Computed values

We ran HSE06 with spin–orbit coupling on ZnGa2Te4 (P-42m) and found that its Seebeck coefficient at zero doping and 600 K with 1/τ(E) ∝ DOS(E) is -731 μV K⁻¹ and its Seebeck coefficient at zero doping and 900 K with 1/τ(E) ∝ DOS(E) is -498 μV K⁻¹.

When ThNiSn (F4̄3m) (at 300 K) is calculated with r²SCAN, the phonon frequency below which 50% of the heat is carried is 63 cm-1 and the phonon frequency below which 90% of the heat is carried is 106 cm-1.

We ran r2SCAN with spin–orbit coupling on holes in ordered Bi₂Te₁.₅Se₁.₅ (Cm) (remark: The undoped crystal's own electrons and holes change the coefficient by 10 μV/K or more up to 10¹⁸ per cm³ at 300 K, up to 10¹⁹ at 600 K and up to 10²⁰ at 900 K, and the second set's often at heavier doping and lower temperature too. Those values, of which some even have their sign reversed, hang on the gap, and on giving electrons and holes the same relaxation time. r2SCAN usually makes a gap too narrow. HSE06 gives these bands a gap of 0.21 eV) and found that its Seebeck coefficient (1e+18 cm⁻³ doping, 300 K) is 389 μV K⁻¹, its Seebeck coefficient (1e+19 cm⁻³ doping, 300 K) is 313 μV K⁻¹, its Seebeck coefficient (1e+20 cm⁻³ doping, 300 K) is 146 μV K⁻¹ and its Seebeck coefficient (1e+21 cm⁻³ doping, 300 K) is 24 μV K⁻¹.

We ran r2SCAN with spin–orbit coupling on cubic RuTe₂ (remark: The undoped crystal's own electrons and holes change the coefficient by 10 μV/K or more up to 10¹⁸ per cm³ at 300 K, up to 10²⁰ at 600 K and up to 10²¹ at 900 K, and the second set's often at heavier doping and lower temperature too. Those values, of which some even have their sign reversed, hang on the gap, and on giving electrons and holes the same relaxation time. r2SCAN usually makes a gap too narrow. HSE06 gives these bands a gap of 0.72 eV) and found that its Seebeck coefficient at zero doping and 300 K with 1/τ(E) ∝ DOS(E) is -395 μV K⁻¹, its Seebeck coefficient at zero doping and 600 K with 1/τ(E) ∝ DOS(E) is -177 μV K⁻¹ and its Seebeck coefficient at zero doping and 900 K with 1/τ(E) ∝ DOS(E) is -119 μV K⁻¹.

We ran HSE06 with spin–orbit coupling on electrons in Mg₂HfO₄ (C2/m) and found that its Seebeck coefficient (1e+18 cm⁻³ doping, 900 K) is -565 μV K⁻¹, its Seebeck coefficient (1e+19 cm⁻³ doping, 900 K) is -368 μV K⁻¹, its Seebeck coefficient (1e+20 cm⁻³ doping, 900 K) is -183 μV K⁻¹ and its Seebeck coefficient (1e+21 cm⁻³ doping, 900 K) is -64 μV K⁻¹.

When Cd₂SnSiP₄ (I4̄) is calculated with r²SCAN, the mean onsite force constant of the cadmium atoms is 93 N/m, the mean onsite force constant of the tin atoms is 186 N/m, the mean onsite force constant of the silicon atoms is 229 N/m and the mean onsite force constant of the phosphorus atoms is 174 N/m.

We ran r2SCAN with spin–orbit coupling on electrons in Bi₁₀O₁₂(SeO₄)₃ (C2) and found that its Seebeck coefficient (1e+18 cm⁻³ doping, 900 K) is -645 μV K⁻¹, its Seebeck coefficient (1e+19 cm⁻³ doping, 900 K) is -446 μV K⁻¹, its Seebeck coefficient (1e+20 cm⁻³ doping, 900 K) is -250 μV K⁻¹ and its Seebeck coefficient (1e+21 cm⁻³ doping, 900 K) is -73 μV K⁻¹.

When Ag₂Sc₂GeO₆ (C2/m) (at 600 K) is calculated with r²SCAN, the 50% thermal conductivity accumulation frequency at 100 nm grain size is 116 cm-1 and the 90% thermal conductivity accumulation frequency at 100 nm grain size is 272 cm-1.